Calculations on AlScO3 [P3m1] with MACE-MPA-0 (machine-learned potential) yield a G$_H$ of 51.72 GPa, a Hill-averaged Young's modulus of 129.5 GPa, an elastic tensor component C$_{11}$ of 293.0 GPa, an elastic tensor component C$_{12}$ of 98.28 GPa, an elastic tensor component C$_{13}$ of 20.15 GPa and an elastic tensor component C$_{33}$ of 87.21 GPa. In the lab, AlScO3 (perovskite, Pnma) shows a shear modulus of 140 GPa (isotropic aggregate value).